DFT results

compound  symmetry  system  theory  remark  result
scandium cadmium selenide Sc2CdSe4  I4_1/amd  substitutional Mn impurity at the Sc site (Mn_Sc), 1/8 substitution  DFT (r2SCAN)  -  total magnetic moment per cell 4 μ_B; highest spin magnetic moment among all atomic sites 4.066 μ_B
δ′-Ti2N  I41/amd  -  hybrid DFT (HSE06)  -  mean density of states in a window of roughly ±0.4 eV centred on EF 0.315 states/eV per atom
Fe2Pd3Au intermetallic  P4/mmm  (110) slab, thickness t = 3.9 Å  DFT (r2SCAN)  -  mean density of states in a window of roughly ±0.2 eV centred on EF 0.709 states/eV per atom; spin polarization near the Fermi level -55.56 %; highest spin magnetic moment among all atomic sites 3.466 μ_B
BaRhBiO6  P312  neutral Ba interstitial, 27-atom cell, from the pure elements  AM05  doubtful: it includes the strain energy of another functional's geometry  formation energy -4.07 eV
Pt8Ag  P-31m  (0001) surface, 13.6 Å film  EAM (force field)  -  surface energy γ 2.31 J m⁻²
barium vanadium oxide Ba5V5O14  P-3m1  substitutional Rh impurity at the vanadium site (Rh_V) (site 1 of 3), 1/5 substitution  DFT (LDA)  -  mean density of states in a window of roughly ±0.4 eV centred on EF 0.336 states/eV per atom; spin polarization near the Fermi level 42.01 %; total magnetic moment per cell 5.115 μ_B; highest spin magnetic moment among all atomic sites 1.714 μ_B
rubidium chromium tin selenide RbCrSnSe4  Pm  neutral Se vacancy defect (Vac_Se) (site 3 of 4), 28-atom simulation cell  r2SCAN+rVV10  -  total magnetic moment per cell 12 μ_B; highest spin magnetic moment among all atomic sites 3.097 μ_B
neodymium oxysulphide (Nd2O2S)  P-3m1  (10-11) slab, thickness t = 6.0 Å  DFT-PBEsol  -  surface energy γ 1.30 J m⁻²